Within HSE06 ΔSCF on r2SCAN+rVV10 geometries, a C atom (bonded to 3 H and In; one of 3 alike) of intact adsorbed InMe3 on α-cristobalite SiO2 (101) with silanol number αOH = 4.9 nm⁻² (single silanols) (coverage 0.61 per nm²) (remark: its lab check passed, but had no case like this) is found to have a core-level C 1s binding energy (from the vacuum level of the adsorbate-free surface, calibrated to one measured line) of 288.62 eV. Within RPBE ΔSCF on r2SCAN+rVV10 geometries, a C atom (bonded to 2 H, C and S) of intact adsorbed BuSH on clean Mo(110) (coverage 0.89 per nm²) (remark: its lab check passed, but had no case like this; at best metastable, as a reacted form is lower) is found to have a core-level C 1s binding energy (from the Fermi level, calibrated to one measured line) of 285.08 eV. Within RPBE ΔSCF on r2SCAN+rVV10 geometries, a C atom (bonded to 3 H and C; one of 4 alike) of intact adsorbed Hf(NEtMe)4 on clean Ru(0001) (coverage 0.63 per nm²) (remark: its lab check passed, but had no case like this) is found to have a core-level C 1s binding energy (from the Fermi level, calibrated to one measured line) of 284.70 eV. A C atom (bonded to H, O and 2 C) of intact adsorbed AlMe2(OiPr) on AlN(0001) surface with 3/4 of the topmost Al atoms terminated by NH2 and the remaining 1/4 by NH3 (coverage 1.00 per nm²) was studied in PBEsol ΔSCF on r2SCAN+rVV10 geometries (remark: its lab check passed, but had no case like this; the slab has an unscreened polarization field; the slab's own field lowers the top's lines by roughly 0.55 eV against the substrate's), where its core-level C 1s binding energy (from the vacuum level of the adsorbate-free surface, calibrated to one measured line) equals 290.39 eV.